compound & case & functional & remark & change in transition-state energy from the clean surface, with both energies relative to the gas [eV] \\
\hline
Rh(CH2CHCH2)3* → Rh(CH2CHCH2)2(CH2CHCH)* + H* on Rh(111) already carrying 5.7 × 10¹⁴ NH/cm² & 1.57 nm² cell & RPBE//rev-vdW-DF2 & the barrier may be too low, as DFT didn't follow the whole path; DFT didn't follow the whole path; it binds differently on the clean surface & 1.33 \\